formula; symmetry; system; measured; method; remark; electron affinity (EA) [eV]
Ga6Se3TeS2; -; sheet; -; PW91; doubtful; 3.37
beta-GaSe; -; isolated sheet, layer count 3; GaSe (phase not stated): electron affinity 3.35 eV; r2SCAN+D3(BJ); -; 3.71
BN; P6̄m2, No. 187; isolated sheet, layer count 5; BN (cubic, F-43m): electron affinity -0.3 eV; LDA; -; 1.87
SiGe; Pmma; (001) surface, 11.2 Å film, hydrogen-capped; -; GGA-PBEsol; -; 3.73
Mg4ZnO5; Immm; (010) surface, 8.4 Å film; -; GGA-PBEsol; -; 2.20
ordered Hg₀.₅Zn₀.₅Te; R3m, No. 160; (112̄0) slab, d_slab = 8.9 Å; -; PBE+D3(BJ); -; 3.87
Bi₂SSeTe; R3m, No. 160; isolated sheet, layer count 2; -; LDA; doubtful; 5.43
ceria (CeO2); Fm-3m; (111) surface, 6.2 Å film; CeO2 (Fm-3m): electron affinity 4 eV (from conduction band minimum versus vacuum); GGA-PBEsol; -; 4.37
m-O₂Zr; -; (010) slab, d_slab = 5.2 Å; O2Zr (phase not stated): electron affinity 2.5 eV; LDA; -; 1.85
MgTaNbO6; P-421m; (100) surface, 9.5 Å film; -; HSE06@PBE; -; 4.35
ordered Ge₀.₅Si₀.₅O₂; P2₁2₁2, No. 18; (010) slab, d_slab = 7.0 Å; -; GGA-PBEsol; -; 4.67
hafnium platinum nickel germanide (Hf₂PtNiGe₂); R3m, No. 160; (112̄0) slab, d_slab = 8.4 Å; -; GGA-PBEsol; -; 4.09
ScGaN2; R-3m; (10-10) surface, 5.4 Å film; -; HSE03; doubtful: the cells may differ in a second way, such as a distortion that only some of them made, so their differences needn't come from the stated change; 2.45
H2Al2SO3; -; neutral O vacancy (site 3 of 3) in a sheet, 32-atom cell; -; r²SCAN; doubtful; 0.55
Ge2SSe; P21/m; sheet, 4 layers; -; rev-vdW-DF2; -; 3.80
indium arsenide (InAs); -; (110) slab, thickness ≈ 9 Å, P substituted for the outermost As; -; GGA-PBE; -; 4.22